Computed values

According to SevenNet-l3i5 (machine-learned potential), CuFe<sub>5</sub>Se<sub>6</sub> (space group P-3m1, #164) has a V/N of 16.2 Å³/atom. At the PBEsol level, Sn<sub>2</sub>GeC (space group I2<sub>1</sub>2<sub>1</sub>2<sub>1</sub>, #24) shows a V/N of 20.9 Å³/atom.